## a free-standing (001) film of 7 cation layers cut from monoclinic (P21/c) ZrO2, bare
LDA on r2SCAN+rVV10 geometries results
remark: not checked against measurements
surface energy per unit area (mean of both faces): 1.84 J/m2
E − E(bulk monoclinic P21/c): 440.9 meV per cation
unsigned vacuum potential jump ΔV$_{vac}$ between opposite faces: 0.02 eV

## reaction Mo((CH3)3CN)2* → Mo(CH3C(CH2)(CH3)N)((CH3)3CN)* + H* on Si-terminated Mo3Si(110)
r2SCAN+rVV10//rev-vdW-DF2 results
remark: this method puts whole depositions too far uphill
reaction energy relative to isolated adsorbed species, without coadsorbate interactions: 0.48 eV

## fragmentation of a free Sn(SH) molecule into Sn⁺ + SH⁻ by inelastic electron scattering
r2SCAN-D4//ωB97X-D3(BJ) results
remark: not checked against measurements
thermodynamic energy threshold E$_{thr}$ at 0 K: 8.09 eV

## Mg at the Σ7 (321)[-111] symmetric tilt grain boundary in fcc Cu, one solute atom per 0.96 nm²
r2SCAN results
remark: only its sign was checked against measurements
solute-induced change in the work of separation per solute atom in the Rice-Wang model, solute staying where cleavage leaves it (negative = embrittling): -0.03 eV
segregation-induced change in ideal work of fracture per unit area, solute staying at its as-cleaved site: -0.01 J/m2